When monoclinic BiTbBr6 (space group C2) is calculated with r2SCAN+rVV10, the mean electron mass is 2.00 electron masses.
When orthorhombic Pd3Mo (space group Pmmn) is calculated with r²SCAN, the interband ε2 (0.5 eV) is 39, the interband ε2 (0.75 eV) is 42, the interband ε2 (1 eV) is 53, the interband ε2 (1.25 eV) is 56, the interband ε2 (1.5 eV) is 44 and the interband ε2 (2 eV) is 43.
We ran r2SCAN+U on Cs2RbVF6 (space group R-3m) and found that its mean Bader basin volume (Cs) is 35.4 Å³, its mean Bader basin volume (Rb) is 23.3 Å³, its mean Bader basin volume (V) is 7.7 Å³ and its mean Bader basin volume (F) is 15.8 Å³.
We ran r2SCAN+rVV10 on KAsBr4 (space group C2/c) and found that its mean electron mass is 1.50 electron masses.
When cubic InPtNiHf (space group F-43m) is calculated with r²SCAN, the interband ε2 (0.5 eV) is 51, the interband ε2 (0.75 eV) is 53, the interband ε2 (1 eV) is 29, the interband ε2 (1.25 eV) is 16, the interband ε2 (1.5 eV) is 11 and the interband ε2 (2 eV) is 14.
When monoclinic C7H10O4S2 (space group Cc) is calculated with r2SCAN+rVV10, the energy of formation is -0.3 eV per atom.
We ran r2SCAN+U on CaPaMo2O8 (space group I-4) and found that its hole mass (in the ab plane) is 3.2 m_e and its hole mass (along c) is 2.0 m_e.
We ran r2SCAN+rVV10 on triclinic YPSe2S2 (space group P-1) and found that its elastic constant (C11) is 71.1 GPa, its elastic constant (C12) is 10.7 GPa, its elastic constant (C13) is 13.1 GPa, its elastic constant (C22) is 62.1 GPa, its elastic constant (C23) is 10.8 GPa and its elastic constant (C33) is 22.8 GPa.